Compound, Space group, Theory, ΔE_f [eV per atom]
Al4Cu3W, "Cmmm, orthorhombic", r²SCAN+SOC, -0.1